Calculated properties

r²SCAN run on monoclinic Ba6SrCa5Mg4 [C2/m] finished: average bond length from Sr to its 4 closest atoms = 4.159 Å, average bond length from Ca to its 4 closest atoms = 3.669 Å
HSE run on monoclinic Ba3Sr3Ta2N6 [Pm] finished: average bond length from Sr to its 4 closest atoms = 2.724 Å, average bond length from Ba to its 4 closest atoms = 2.839 Å